DFT results

crystal & space group & functional & volume [Å³ per atom] \\
\hline
monoclinic Zn₂TeSe & Cm & Stillinger-Weber (force field) & 25.6 \\